We ran r²SCAN on the recoil ejection of AlF3 from the surface of fluorinated α-Al2O3(1-102), with 8.2 terminal F and 8.2 bridging F per nm² (kick along the outward normal to the group AlF3 as a whole with ligands that it shared with its neighbours, which has 3 Al-O and 4 F-Al bonds to the surface and whose Al lies 1.57 Å below the highest atom, 1.22 nm² cell at 0 K) and found that its mean length of its Al-O bonds to the surface (before the kick) is 1.98 Å, its mean length of its F-Al bonds to the surface (before the kick) is 1.95 Å, its mean Al-F bond length within the group (before the kick) is 1.84 Å, its total Bader charge of the group (before the kick) is -0.09 e, its Bader charge of the kicked Al (before the kick) is 2.52 e and its mean Bader charge of the Al bonded to it (before the kick) is 2.51 e.